1. Fe5RhIr2 (I4/mmm): DFT (r2SCAN) average Bader volume of Fe 10.5 Å3, average Bader volume of Rh 16.1 Å3, average Bader volume of Ir 18.4 Å3
2. CdGaAlS4 (I-4): DFT (r2SCAN) average Bader volume of Cd 19.9 Å3, average Bader volume of Ga 12.5 Å3, average Bader volume of Al 5.2 Å3, average Bader volume of S 30.4 Å3
3. MnPtAuZn (P4mm): DFT (r2SCAN) average Bader volume of Mn 10.8 Å3, average Bader volume of Pt 19.1 Å3, average Bader volume of Au 19.9 Å3, average Bader volume of Zn 11.0 Å3
4. Gd<sub>5</sub>Ru<sub>19</sub>P<sub>12</sub> (P-62m): DFT (r2SCAN) average Bader volume of Gd 15.6 Å3, average Bader volume of Ru 15.4 Å3, average Bader volume of P 13.7 Å3
5. rubidium bromate (R3m): DFT (r2SCAN) average Bader volume of Rb 25.9 Å3, average Bader volume of Br 13.4 Å3, average Bader volume of O 16.9 Å3
6. AgFe<sub>2</sub>S<sub>3</sub> (P2<sub>1</sub>/c): DFT (r2SCAN) average Bader volume of Ag 21.5 Å3, average Bader volume of Fe 12.1 Å3, average Bader volume of S 26.1 Å3
7. Mg<sub>2</sub>Au<sub>3</sub>Zn (P4/mmm): DFT (r2SCAN) average Bader volume of Mg 5.6 Å3, average Bader volume of Au 26.0 Å3, average Bader volume of Zn 11.8 Å3
8. LaCu<sub>11</sub>Al (C2/m): DFT (r2SCAN) average Bader volume of La 19.9 Å3, average Bader volume of Cu 13.6 Å3, average Bader volume of Al 7.4 Å3
9. MnNi<sub>8</sub>Al<sub>2</sub> (C2/m): DFT (r2SCAN) average Bader volume of Mn 10.2 Å3, average Bader volume of Ni 12.8 Å3, average Bader volume of Al 5.3 Å3
10. Hf<sub>10</sub>RuSb<sub>5</sub> (I422): DFT (r2SCAN) average Bader volume of Hf 17.1 Å3, average Bader volume of Ru 24.1 Å3, average Bader volume of Sb 28.3 Å3
11. CsHgScTe<sub>3</sub> (Cmcm): r2SCAN+rVV10 average Bader volume of Cs 38.5 Å3, average Bader volume of Hg 25.7 Å3, average Bader volume of Sc 12.4 Å3, average Bader volume of Te 44.0 Å3
12. VSbS<sub>2</sub> (C2/c): DFT (r2SCAN) average Bader volume of V 9.4 Å3, average Bader volume of Sb 28.1 Å3, average Bader volume of S 22.8 Å3
13. thallium(I) hexafluorosilicate (Fm-3m): DFT (r2SCAN) average Bader volume of Tl 28.4 Å3, average Bader volume of Si 2.3 Å3, average Bader volume of F 14.4 Å3
14. Ag<sub>3</sub>AuS<sub>2</sub> (I4<sub>1</sub>32): DFT (r2SCAN) average Bader volume of Ag 17.9 Å3, average Bader volume of Au 21.0 Å3, average Bader volume of S 21.0 Å3
15. CsN2H5S2O6 (P212121): r2SCAN+rVV10 average Bader volume of Cs 36.1 Å3, average Bader volume of N 14.6 Å3, average Bader volume of H 2.4 Å3, average Bader volume of S 4.0 Å3, average Bader volume of O 17.9 Å3
16. IrInGa<sub>2</sub> (Cmcm): DFT (r2SCAN) average Bader volume of Ir 21.8 Å3, average Bader volume of In 18.0 Å3, average Bader volume of Ga 15.2 Å3
17. Rb3NpPu2Se6 (C2/m): r2SCAN+rVV10 average Bader volume of Rb 28.7 Å3, average Bader volume of Np 22.4 Å3, average Bader volume of Pu 22.1 Å3, average Bader volume of Se 38.2 Å3
18. ScNiPtIn (F-43m): DFT (r2SCAN) average Bader volume of Sc 10.1 Å3, average Bader volume of Ni 15.4 Å3, average Bader volume of Pt 23.5 Å3, average Bader volume of In 16.6 Å3
19. C<sub>17</sub>H<sub>18</sub>N<sub>2</sub>O (P-1): r2SCAN+rVV10 average Bader volume of C 9.9 Å3, average Bader volume of H 6.7 Å3, average Bader volume of O 17.2 Å3, average Bader volume of N 15.5 Å3
20. AgInGa (Pmmm): DFT (r2SCAN) average Bader volume of Ag 19.1 Å3, average Bader volume of In 23.2 Å3, average Bader volume of Ga 19.8 Å3
21. Ba<sub>8</sub>Sb<sub>5</sub>I (I-4): r2SCAN+rVV10 average Bader volume of Ba 30.8 Å3, average Bader volume of Sb 55.6 Å3, average Bader volume of I 51.1 Å3
22. Ba<sub>6</sub>RhAg<sub>2</sub> (P2<sub>1</sub>/c): DFT (r2SCAN) average Bader volume of Ba 42.9 Å3, average Bader volume of Rh 39.8 Å3, average Bader volume of Ag 52.9 Å3
23. CaLa<sub>2</sub>Mg (Immm): DFT (r2SCAN) average Bader volume of Ca 18.9 Å3, average Bader volume of La 41.4 Å3, average Bader volume of Mg 37.7 Å3
24. wurtzite-derived beta-copper gallium oxide: DFT (r2SCAN) average Bader volume of Cu 13.3 Å3, average Bader volume of Ga 8.6 Å3, average Bader volume of O 12.9 Å3